| Compound | Case | Theory | Remark | Initial-state average ICOHP of the back bonds to In left unbroken, for surface P that gains 1 added Cl neighbors [eV] | Bond-averaged ICOHP for intact back bonds from surface P with 1 added Cl to neighboring In, after modification [eV] |
|---|---|---|---|---|---|
| InP(110) + 1.4 Cl/nm² (adsorbed on the bare surface) | 1.47 nm² cell | r²SCAN+rVV10 | from a provisional projection | -4.80 | -4.10 |